TlTaS2 [P63/mmc]
functional: HSE
calculated fundamental gap including spin–orbit effects: 0.00 eV

copper(I) telluride [C2/m]
functional: HSE
calculated fundamental gap including spin–orbit effects: 0.00 eV
expt.: Cu2Te (phase not stated): optical gap = 1.04 eV (approximate value, optical)

TlPu2F8 [C2/m]
functional: r²SCAN+U
calculated fundamental gap including spin–orbit effects: 0.00 eV

Ti-Cu-Sn compound Ti₃Cu₄Sn₂ [P-62m]
functional: r²SCAN
calculated fundamental gap including spin–orbit effects: 0.00 eV

Tl₃Pb₂CrSe₆ (thallium lead chromium selenide) [C2/m]
functional: r²SCAN+rVV10
calculated fundamental gap including spin–orbit effects: 0.00 eV

CoPtGe₂ (cobalt platinum germanide) [Pmc2₁]
functional: r²SCAN
calculated fundamental gap including spin–orbit effects: 0.00 eV

W₃TeO₁₂ [P1]
functional: HSE
calculated fundamental gap including spin–orbit effects: 3.32 eV

Ni-Pd-Pt compound Ni₅Pd₂Pt₅ [C2/m]
functional: r²SCAN
calculated fundamental gap including spin–orbit effects: 0.00 eV

Sb₄S₃ [R-3m]
functional: HSE
calculated fundamental gap including spin–orbit effects: 0.00 eV

TlCu2Te2 [I4/mmm]
functional: r²SCAN
calculated fundamental gap including spin–orbit effects: 0.00 eV

Ag-Au-Ga compound Ag₆AuGa [P4/mmm]
functional: r²SCAN
calculated fundamental gap including spin–orbit effects: 0.00 eV

Rb2U3NpO12 [R-3m]
functional: r²SCAN
calculated fundamental gap including spin–orbit effects: 0.00 eV

Sc₆AlTe₂ (scandium aluminum telluride) [P-62m]
functional: r²SCAN
calculated fundamental gap including spin–orbit effects: 0.00 eV

Sc3RuPt2 [P4/mmm]
functional: r²SCAN
calculated fundamental gap including spin–orbit effects: 0.00 eV

copper antimony ditelluride [R-3m]
functional: HSE
calculated fundamental gap including spin–orbit effects: 0.00 eV

Mg3FePt4 [P4/mmm]
functional: r²SCAN
calculated fundamental gap including spin–orbit effects: 0.00 eV